rev-vdW-DF2//r²SCAN+rVV10 predicts that the reaction HF(g) → HF(surface, split or whole) on fluorinated MgO(111) (13.1 nm⁻² bridging F) after adsorption of 6.6 nm⁻² HF (periodic surface cell, 0.92 nm² in area) (remark: not checked against measurements; a rebuilt layer, which a real surface needn't reach) has a mean energy of reaction for building up this coverage from zero of -1.19 eV and an average ΔE of reaction over the coverage range from 4.4 per nm² to the present coverage of -1.53 eV.
r²SCAN gives a freestanding [0001]-oriented nanowire, 0.61 nm in diameter, of Cu₂Al₃ in P-3m1, No. 164 (10 atoms per unit cell, composition Al₆Cu₄) (remark: not checked against measurements; partly reconstructed from the ideal cut) a formation energy per atom relative to the parent bulk crystal at 0 K of 0.917 eV/atom and an excess energy normalized by the nominal surface area at 0 K of 1.54 J/m².
r²SCAN+rVV10 predicts that diffusion of the Co vacancy along the coincidence interface of B20 CoSi(001) with two sheets of graphene (lattice-matched at 4:15 surface cells with a 15° twist, mismatch strain of 0.8% and -3% taken up by graphene) (remark: the same calculation in r2SCAN missed its lab check; an idealized interface; the host has moments that may be an artifact; not relaxed in its magnetic state; the saddle's electronic state is unsure; r2SCAN probably overstates its magnetism; the interface was relaxed in a higher electronic state) has a migration barrier along the easiest direction, referenced to bulk of -1.58 eV and a migration barrier in the easiest direction minus the bulk's, plus the segregation energy of -1.95 eV.
PBEsol on rescaled r²SCAN geometries predicts that a free-standing (0001) nanofilm (thickness 0.66 nm) of TaSi₂ in P6₂22, No. 180 (3-monolayer film, J ∥ [11-20], 300 K) (remark: not checked against measurements) has a ballistic electrical conductance per unit transverse length of 6.51 G₀/nm, a specific ballistic conductance G_b/A of 0.772 ×10¹⁵ S/m², a ballistic G/A as a fraction of the bulk value of 2.06 and a CRTA conductivity divided by the bulk value at identical τ of 1.91.
ωB97M(2) with measured sublimation enthalpies and rev-vdW-DF2's formation energy of the solid predicts that the reaction Mo(PF3)6(g) + 2 SiH3N(CH3)2(g) → MoSi2(s) + 6 PF3(g) + 2 CH3NCH2(g) + 4 H2(g) (remark: the same calculation in ωB97M-V missed its lab check) has a reaction enthalpy ΔH at T = 298 K of 4.05 eV.
r²SCAN on r²SCAN+rVV10 geometries gives a C atom (in C4H10Ga; bonded to 3 H and C; one of 2 alike) of reacted GaEt3 (split into C4H10ClGa (with Cl from the slab, on Cl) and C2H5 (on Ge)) on chlorine-passivated Si₀.₅Ge₀.₅(100)-2×1 surface (one Cl on each dimer atom) (θ = 0.82 nm⁻²) (remark: one random arrangement of the alloy; other products may be lower) an atoms-in-molecules (AIM) charge on C in the ground state of 0.00 e, a Bader charge of C with the core hole (hole charge included) of -1.08 e and a Bader electrons gained by the adsorbate upon core-hole creation (overestimates the charge transfer) of 0.15.
HSE06 ΔSCF on r²SCAN+rVV10 geometries predicts that a Si atom (in C3H9OSi; bonded to O and 3 C) of reacted SiMe3(OH) (split into C3H9OSi (on Zr) and H (on O)) on bare monoclinic ZrO2(-111) (coverage 0.75 per nm²) (remark: not checked against measurements; other products may be lower) has a core-level Si 2p3/2 binding-energy shift (relative to Si bonded to O and 3 C in gaseous SiMe3(OH)) of -1.07 eV.
HSE predicts that N-decorated O vacancy near the interface of amorphous SiO₂ on amorphous InGaZnO₄ (3.1 Å deep in a-InGaZnO₄, measured from interface 2) (remark: one site in one model; a metastable level; this method missed its lab check) has a +2/+1 trap level above the valence band edge of amorphous InGaZnO₄ of 1.38 eV.
r²SCAN gives a Ga atom (with a share of the trapped electrons; neighbours O at 1.88 and 1.92 Å; H at 1.65 Å; nearest metal Ga at 2.52 Å; 1.15 Å from the defect) at an O vacancy holding one H (charge -1; as H on metal; the missing O was bonded to 2 Ga and 1 Zn; nearest metals Ga at 1.2 Å, Ga at 1.7 Å, Zn at 2.7 Å, Ga at 3.5 Å and Zn at 3.6 Å) in amorphous Ga-Zn-O with Ga:Zn = 1:1 (remark: such values missed their lab check; a learned potential made the glass; metals trap two of the electrons) a NQCC C_Q for Ga-71 of -21.0 MHz and an electric-field-gradient (EFG) asymmetry η of 0.56.
DD-PBE0 on HSE06 geometries gives a La–N defect pair (La_Hf–N_O) in HfZrO₄ in Pc, No. 7 (polar orthorhombic phase, Hf and Zr in alternate (001) planes, charge +1, spin 1/2, on the O site with 2 Hf and 2 Zr at a mean 2.19 Å, about C1 symmetry, nucleus: Zr with 7 O at 2.00 to 2.38 Å and 1 N at 2.15 Å, 2.15 Å from the atom with the most spin) (remark: this charge is never the stable one; the isotropic part is numerically unsure by about 3 MHz; the isotropic part lacks core polarization) an isotropic hyperfine parameter a for zirconium-91 of 9.25 MHz.
RPBE//rev-vdW-DF2 predicts that SiH₂CH₃ on Si-terminated tetragonal WSi₂(112) with 16.9 preadsorbed F atoms per nm² (slab area 1.24 × 10⁻¹⁴ cm² per cell) (remark: the same calculation in rev-vdW-DF2 missed its lab check on clean surfaces; the surface itself rearranges; the layer rearranges into a lower form than its reference; the layer has a lower arrangement that the search missed; may include a further rebuilding of the surface) has a ΔE_form with CH₄, SiH₄ and H₂ gases as the energy reference of 1.53 eV.
harmonic transition-state theory on r²SCAN+rVV10//rev-vdW-DF2 predicts that the reaction Co(tmeda)(C2H5)Cl* → Co(tmeda)Cl* + C2H5* on Co(0001) (tmeda: tetramethylethylenediamine) (remark: the same calculation in rev-vdW-DF2 missed its lab check on barriers; the path may rise further; the barrier may be far too high, as the path may not begin at the reactant's lowest pose; only an estimate, as no saddle converged) has a log₁₀ of the forward rate constant k_f (s⁻¹) at 200 °C of -1.6, a log₁₀ of the forward rate constant k_f (s⁻¹) at 300 °C of 0.7 and a log₁₀ of the forward rate constant k_f (s⁻¹) at 400 °C of 2.2.